Simulation summary

S1 Sb2 Te2 (No. 62)
functional: r2SCAN+rVV10
mass density: 5.54 g cm⁻³

Al2 Ga2 Mg7 (No. 12)
functional: DFT (r2SCAN)
mass density: 2.71 g cm⁻³

high quartz (silicon dioxide)
functional: DFT (r2SCAN)
mass density: 2.44 g cm⁻³
measured: density 2.53 g/cm³ (β-quartz)

Ag1 Mn1 O6 Te1 (No. 163)
functional: DFT (r2SCAN)
mass density: 6.08 g cm⁻³

Ba1 Pt2 Sb2 (No. 12)
functional: DFT (r2SCAN)
mass density: 10.5 g cm⁻³

Ag1 Pd3 Sn4 Sr2 (No. 115)
functional: DFT (r2SCAN)
mass density: 7.55 g cm⁻³

Hf2In (I4/mmm)
functional: DFT (r2SCAN)
mass density: 11.9 g cm⁻³

Au4 Bi1 Ga3 La2 (No. 115)
functional: DFT (r2SCAN)
mass density: 11 g cm⁻³

Cl2 I2 Th1 (No. 12)
functional: r2SCAN+rVV10
remark: elastically unstable
mass density: 4.89 g cm⁻³

Mn1 Nb1 O6 Sr2 (No. 87)
functional: r2SCAN+U
mass density: 5.56 g cm⁻³

Ba2 Pd1 (No. 62)
functional: DFT (r2SCAN)
remark: elastically unstable
mass density: 5.56 g cm⁻³

HfNiPt6 (P4/mmm)
functional: DFT (r2SCAN)
mass density: 19.1 g cm⁻³